Computed values

According to r²SCAN, an O atom (bonded to 1 In and 2 Ga; to 2 In and 2 Ga without the defect; 3.11 Å from the defect) at an O vacancy (charge 0; the missing O was bonded to 2 In and 2 Ga; nearest metals Ga at 1.6 Å, In at 1.8 Å, In at 2.5 Å, Ga at 2.8 Å and Zn at 2.9 Å) in amorphous In-Ga-Zn oxide (In:Ga:Zn = 2:3:1) (remark: not checked against measurements; a learned potential made the glass; with the core hole its sign may differ) has an O 1s binding energy shift without final-state effects, relative to the O average in the defect-free film of -0.18 eV and an initial-state oxygen 1s core-electron binding energy minus that of the same atom without the defect of 0.40 eV.
According to HSE06, P migration by the interstitial mechanism in cubic Y2O3 in Ia-3 (path: the lowest for long-range travel, charge -1) (remark: a rival form or path lies close; not checked against measurements) has a pressure derivative of the migration barrier, dE_m/dP of 4.0 Å3, a biaxial strain sensitivity of the activation energy for migration, (001) plane, tension positive, signed minimum over orientations of -129 meV/%, a dE_m/dε for in-plane biaxial strain, (001) plane (ε > 0 in tension, max. over orientations) of 10 meV/%, a lowest (signed) strain coefficient of the migration energy among orientations, under uniaxial tension along [110] of -111 meV/% and a highest change in migration barrier per unit tensile strain over all orientations, uniaxial stress along [110] of 74 meV/%.
At the r²SCAN level, Ga on Sb's site next to a vacancy of Sb in zinc-blende GaSb in F-43m (in its lowest form at each charge) (remark: not checked against measurements) shows a P$_{min}$ (q = 0), lowest principal value of the elastic dipole tensor P$_{ij}$ (P > 0 for expansion) of -16.5 eV, an intermediate eigenvalue of the elastic dipole tensor in charge state 0 (positive for lattice expansion) of -5.7 eV and a largest eigenvalue of the defect force-dipole tensor at charge 0 (positive when the defect expands the lattice) of -2.2 eV.
At the r2SCAN+rVV10 level, a (0001) slab in vacuum with 7 cation layers cleaved from bulk wurtzite AlN (space group P6_3mc) (2×2 surface cell, positive face with 3 OH⁻ added, negative face with 3 H⁺ added, 1 Lu replacing Al per 33 Å² cell, located in the positive face's outermost cation layer) (remark: not checked against measurements; includes a lasting rearrangement of the host) shows an average change in bond vectors upon doping, cation layer 1 counted from the polarization-positive face of 0.65 Å, an average change in bond vectors upon doping, cation layer 2 counted from the polarization-positive face of 0.14 Å, an average change in bond vectors upon doping, cation layer 3 counted from the polarization-positive face of 0.04 Å, an average change in bond vectors upon doping, cation layer 4 counted from the polarization-positive face of 0.01 Å, an average change in bond vectors upon doping, cation layer 5 counted from the polarization-positive face of 0.00 Å and an average change in bond vectors upon doping, cation layer 6 counted from the polarization-positive face of 0.00 Å.
At the rev-vdW-DF2 level, CH$_{3}$OH* → CH$_{3}$* + OH* on C$_{6}$H$_{6}$-precovered Mo(321) (1.2 C$_{6}$H$_{6}$/nm²) (1.67 nm² of surface per periodic cell) shows a d(C–O) at the transition state for the bond being cleaved of 1.99 Å, a transition-state imaginary-mode wavenumber with immobile slab atoms, sign dropped of 501 cm^-1, a net Bader charge on the adsorbate in the activated complex of -0.36 e and a zero-point energy correction to the forward activation energy of -0.13 eV.
At the r2SCAN+rVV10 level, the band of the Si-O stretch of OH bonded to Si (2 modes per cell) at the reacting site before the step O-Ru(EtCp)* + N2H4 → O-Ru(NHNH2)* + EtCpH (earlier: Ru(EtCp)(dmpd) binds at O-H and loses dmpd as Hdmpd; dmpd = 2,4-dimethylpentadienyl) on α-cristobalite SiO2(101) with 4.9 single silanols per nm² (1.6 nm² cell) (remark: not checked against measurements) shows a per-cell infrared absorption intensity for light polarized normal to the surface of 120 km/mol.
At the collision-limit rate theory on r2SCAN-D4//ωB97X-D3(BJ) level, the gas-phase ligand exchange SnCl$_{2}$ + HN(CH$_{3}$)$_{2}$ → Sn(N(CH$_{3}$)$_{2}$)Cl + HCl (remark: the same calculation in ωB97M-V missed its lab check on rates; no saddle was found, and the real rate may be far lower) shows an upper limit to log₁₀ k at 100 °C (high-pressure limit, k in cm³ molecule⁻¹ s⁻¹) of -20.4, an upper limit to log₁₀ k at 200 °C (high-pressure limit, k in cm³ molecule⁻¹ s⁻¹) of -18.3, an upper limit to log₁₀ k at 300 °C (high-pressure limit, k in cm³ molecule⁻¹ s⁻¹) of -16.9 and an upper limit to log₁₀ k at 400 °C (high-pressure limit, k in cm³ molecule⁻¹ s⁻¹) of -15.9.
At the r2SCAN ΔSCF level, an Os substitutional on Ga in wurtzite GaN (charge +1, atom: N with 1 Os at 1.96 Å and 3 Ga at 1.98 to 1.99 Å, 2.0 Å from the defect) (remark: such values missed their lab check) shows a N 1s XPS chemical shift relative to the defect-free host of 0.91 eV, an initial-state component of the nitrogen 1s XPS chemical shift, referenced to the defect-free host of 1.18 eV and a screening contribution to the N 1s binding-energy shift with respect to the pristine crystal of -0.27 eV.
According to r²SCAN, an In atom (with a share of the trapped electrons; neighbours O at 2.08, 2.10 and 2.23 Å; nearest metal Zn at 2.66 Å; 1.57 Å from the defect) at an O vacancy with one H 3.5 Å away (charge -1; as H on metal; the missing O was bonded to 1 In and 3 Zn; the metals nearest to the vacant site are In at 1.6 Å, In at 1.8 Å, Zn at 2.0 Å, Zn at 3.6 Å and In at 3.9 Å) in amorphous InGaZnO4 (cooled at 270 K/ps) (remark: a learned potential made the glass; metals trap two of the electrons, and in HSE06 such forms are almost never as stable as charge +1; includes a lasting rearrangement of the glass) has an excess s-electron population in the atomic sphere over that of the same atom in the absence of the defect of 0.17.
At the detailed balance with unit sticking on optB88-vdW//rev-vdW-DF2 level, cyclo[CH(SiH$_{3}$)CHCHCHCH] on the Mo/Si-terminated tetragonal MoSi$_{2}$(110) surface (remark: the same calculation in rev-vdW-DF2 missed its lab check on binding energies; some starts fell apart, so it may be short-lived) shows a desorption rate constant at 200 °C, log10(k/s⁻¹) of -4.3, a desorption rate constant at 300 °C, log10(k/s⁻¹) of -0.1 and a desorption rate constant at 400 °C, log10(k/s⁻¹) of 2.8.
At the r2SCAN ΔSCF on r2SCAN+rVV10 geometries level, a surface O atom (bonded to 3 Hf, and to Sn of the adsorbate; 1.3 Å below the adsorbate-free surface's top heavy atom) beside the adsorbed product of the step O-H* + Sn(NMe2)4 → O-Sn(NMe2)3* + HNMe2 on hydroxylated monoclinic HfO2(-111), with 2.3 terminal OH and 2.3 bridging OH per nm² (coverage 0.76 per nm²) (remark: its lab check passed, but had no case like this; the product may have lower forms) shows an O 1s core-level binding energy (CLBE, from the surface's pre-adsorption vacuum level, aligned to one measured peak) of 534.98 eV, an E$_{B}$(O 1s) − E$_{B}$(substrate O 1s) of -0.22 eV, an O 1s initial-state shift vs. the substrate line of -0.20 eV and an O 1s final-state shift vs. the substrate line of -0.02 eV.
According to r²SCAN, B-site N at a perfect (undissociated) screw dislocation in cubic BN in F-43m, no. 216 (b = 1/2⟨110⟩, ξ ∥ ⟨110⟩, lowest-energy core among those found, 10.2 Å of line per defect) (remark: this method missed its lab check in Si) has a binding energy to the dislocation (positive = attractive) at a Fermi level 1.66 eV above the VBM of 3.79 eV and a binding energy to the dislocation (positive = attractive) at a Fermi level 3.68 eV above the VBM of 6.06 eV.
According to r²SCAN, a Pt substitutional on Ti in rhombohedral ordered PbZr$_{0.5}$Ti$_{0.5}$O$_{3}$ in R3m, no. 160 has a minimum Pt–O interatomic distance in charge state +1 of 1.95 Å, a Δr(Pt) from the lattice site, q = +1 of 0.12 Å, a minimum Pt–O interatomic distance in charge state 0 of 2.00 Å, a Δr(Pt) from the lattice site, q = 0 of 0.12 Å, a minimum Pt–O interatomic distance in charge state -2 of 2.00 Å and a Δr(Pt) from the lattice site, q = -2 of 0.75 Å.
At the r2SCAN molecular dynamics level, one impact of a neutral 5 eV O atom on bare TiN(100) (incident along the normal, on a line that passes 1.08 Å from N at the top and 1.12 Å from Ti 0.2 Å below the top, slab at 0 K, at the moment of the greatest force on the projectile) (remark: the total energy wasn't well conserved; one trajectory, not a mean) shows a kinetic energy E$_{kin}$ of the bombarding particle of 1.67 eV.
According to r2SCAN+rVV10, the reaction O-H* + GaI3 → O-GaI2* + HI (first ligand exchange) on OH-terminated β-Ga$_{2}$O$_{3}$(010) with 5.8 terminal OH/nm² plus 5.8 bridging OH/nm² (cell cross-section 1.37 nm² parallel to the surface) has a Ga-O bond length of the newly formed bond in the product of 1.90 Å.
At the DD-PBE0 on HSE06 geometries level, an Ir substitutional on Al in α-Al$_{2}$O$_{3}$ (charge -3, spin 1/2, about C1 symmetry, nucleus: Al with 6 O at 1.89 to 2.08 Å, 2.56 Å from the atom with the most spin) (remark: this charge is never the stable one; the isotropic part lacks core polarization) shows a ²⁷Al isotropic hyperfine coupling constant of 28.1 MHz and a b(²⁷Al) = (A$_{∥}$ − A$_{iso}$)/2 of 4.45 MHz.
According to ωB97M-V/SMD//B3LYP-D4, aqueous Al-N scission with the HF/H$_{3}$O⁺ pair as the etchant (Al(NH$_{2}$)$_{2}$(NH$_{3}$)-NHAl(NH$_{2}$)$_{2}$(NH$_{3}$) cluster for AlN) (via initial addition of the incoming ligand to the metal, 1 M etchant as a preformed complex, 3 added explicit waters) (remark: this method missed its lab check; the change with temperature is unreliable; the metal has fewer neighbors than in many solids, so may react far more easily than its film; the metal may hold too few waters; ωB97M-V's barriers on metals are below measured ones; forms with a further bridge, which can be much lower, were left out) has an overall free-energy barrier ΔG‡ (80 °C, largest climb from the reactants or any earlier minimum) of 73.3 kJ mol⁻¹ and a log10 of the Eyring rate constant per bond (s⁻¹) at 80 °C and 1 M preassociated etchant of 2.0.
At the ωB97M-V/SMD//B3LYP-D4 level, the reaction Si(OH)$_{3}$-OSn(OH)$_{3}$ + OH⁻ (aqueous Si–O cleavage, Sn silicate cluster model) (plus 3 explicit H2O, etchant conc. 1 M, proceeding associatively) (remark: this method missed its lab check; includes the metal's uptake of water; the metal may hold too few waters; forms with a further bridge, which can be much lower, were left out) shows a Gibbs free energy of the reactant complex relative to the separated reactants at 25 °C of -102.9 kJ mol⁻¹, a ΔG at 25 °C from the separated reactants to the first transition state (Si–O bond formation with hydrogen transfer) of -30.7 kJ mol⁻¹, a Gibbs free energy of the intermediate (adduct) relative to the separated reactants at 25 °C of -58.0 kJ mol⁻¹, a ΔG$_{TS2}$ relative to the free reactants (Si-O breaking, T = 25 °C) of -48.4 kJ mol⁻¹ and a product-complex free energy at 25 °C, referenced to the free reactants of -89.3 kJ mol⁻¹.
According to HSE06 on r2SCAN geometries, an O atom (bonded to 1 In and 3 Zn; 3.48 Å from the defect) at an O vacancy holding one H (charge -1; as H on metal; the missing O was bonded to 3 In and 1 Zn; nearest metals In at 1.6 Å, In at 2.0 Å, Zn at 2.3 Å, In at 2.7 Å and In at 3.6 Å) in In-Zn-O in the amorphous phase (In:Zn at. ratio 1:3) (remark: such values missed their lab check; a learned potential made the glass; it may ionize in a larger cell; metals trap two of the electrons, and in HSE06 such forms are almost never as stable as charge +1) has a nuclear quadrupole coupling constant C_Q of ¹⁷O of 4.01 MHz.
At the RPBE//rev-vdW-DF2 level, CH2OH adsorbed on Ru(10-15) precovered with 5.9 C2H5 per nm² (1.35 nm² cell) (remark: the same calculation in rev-vdW-DF2 missed its lab check on clean surfaces; the layer rearranges into a higher form than its reference, and a lower one may exist; the layer has a lower arrangement that the search missed; the search may have missed a lower arrangement of the layer) shows a formation energy relative to CH$_{4}$(g), H$_{2}$O(g) and H$_{2}$(g) of 2.70 eV and a coverage-induced change in adsorption energy from the clean surface (positive if weaker) of 1.55 eV.
At the LAK on r2SCAN geometries level, an O atom (bonded to 2 In and 1 Zn; 3.69 Å from the defect) at an O vacancy holding one H (charge -1; as H on metal; the missing O was bonded to 3 In; nearest metals In at 2.1 Å, In at 2.2 Å, In at 2.3 Å, Zn at 3.1 Å and Zn at 3.2 Å) in In-Zn-O in the amorphous phase (In:Zn at. ratio 1:1) (remark: such values missed their lab check; a learned potential made the glass; it may ionize in a larger cell; metals trap two of the electrons, and in HSE06 such forms are almost never as stable as charge +1) shows a nuclear quadrupole coupling constant C_Q of ¹⁷O of 4.64 MHz.
According to RPBE ΔSCF on r2SCAN+rVV10 geometries, a W atom (bonded to 6 F) of intact adsorbed WF6 on clean W(110) (θ = 0.88 nm⁻²) (remark: its lab check passed, but had no case like this; at best metastable, as a reacted form is lower; less sure for a transition metal in a compound) has a BE(W 4f7/2) relative to the Fermi edge with single-line experimental calibration of 33.97 eV and an E$_{B}$(W 4f7/2) − E$_{B}$(substrate W 4f7/2) of 2.58 eV.
According to r²SCAN, interstitial oxygen close to the interface of o-HfO$_{2}$(100) with amorphous SiO$_{2}$ (amorphous SiO$_{2}$ layer, 1.2 Å away from interface 1, bonded to 2 oxygen when the charge is +2, and to 1 hafnium and 1 silicon when it is -2) (remark: one site in one model; not converged with the cell's size; the same calculation in HSE06 missed its lab check) has an effective electron correlation energy, U_eff, of the defect in charge state -1 of -0.33 eV.
At the TASK level, O vacancy with added N near the amorphous Al$_{2}$O$_{3}$/amorphous InGaZnO$_{4}$ interface (6.4 Å from interface 1 on the amorphous InGaZnO$_{4}$ side) (remark: one site in one model; shallow levels aren't counted; the passivant doesn't stay bonded at the defect; includes a wider rearrangement of the stack; a more oxidized form may be more stable; its depth differs with its charge) shows a lowest-formation-energy charge state with the Fermi level at the valence band edge of amorphous InGaZnO$_{4}$ of 5 e.